Task: estimate the HISS result for CIN in Pmmn, #59.
Answer: computed band-gap energy 5.4 eV

Task: estimate the r2SCAN result for CdInLi$_2$ in F-43m, #216.
Answer: computed band-gap energy 0.0 eV

Task: estimate the r2SCAN result for Ga$_2$Mg in I4/mmm, #139.
Answer: computed band-gap energy 0.0 eV

Q: What does HSEsol give for In4GaP4Sb in Imm2?
A: The computed band-gap energy is 0.7 eV.

Task: estimate the SCAN+rVV10 result for AuCuIn$_2$Ni$_2$ in Cmmm, #65.
Answer: computed band-gap energy 0.0 eV

Q: What does r2SCAN+D3(BJ) give for Hf2ZrTiSe8 in P2?
A: The computed band-gap energy is 0.4 eV.

Task: estimate the PBEsol+DMFT result for SiV$_6$W in Pm-3, #200.
Answer: computed band-gap energy 0.0 eV

Task: estimate the HISS result for Ga$_2$Ru$_8$TaZr$_5$ in P2/m, #10 (+1.6% biaxial strain in the (100) plane).
Answer: computed band-gap energy 0.0 eV